compound	case	functional	remark	core-level O 1s binding-energy shift (relative to its element's mean in the defect-free film) [eV]
amorphous In-Zn oxide (In:Zn = 1:2)	O atom (neighbours In at 2.10 Å (which has 6 O), In at 2.16 Å (5 O), In at 2.17 Å (6 O); 3.9 Å from the defect) at an O vacancy holding one H (charge -1; as H on metal; the missing O was bonded to 1 In and 3 Zn; nearest metals Zn at 1.9 Å, Zn at 2.1 Å, In at 2.3 Å, Zn at 2.4 Å and Zn at 2.8 Å)	HSE06 ΔSCF on r²SCAN geometries	not checked against measurements; a learned potential made the glass; it may ionize in a larger cell; metals trap two of the electrons, and in HSE06 such forms are almost never as stable as charge +1; without the cell's charged background, about 0.2 eV higher per unit of positive charge	-0.54